Simulation summary

Formula  Space group  Case  Theory  Remark  Substitution energy [eV]
Hf2PdAl3  P6_3/mmc  Si(Al), 1 in every 18 substituted  rMS-RPBEl  doubtful: it includes the strain energy of another functional's geometry  -0.16
Ti3Zn2Ga  C2/m  Cd(Ga), 1 in every 6 substituted  DFT (PBEsol)  -  1.28